Compound; Functional; Remark; Schottky barrier height for electrons [eV]; Schottky barrier height for holes [eV]
hexagonal Pt2Si3(0001) on top of tetragonal MgF2(110); r2SCAN+rVV10 with HSE06 band edges; this method failed a lab check: a barrier's change between two metals on one substrate; 2.54; 7.09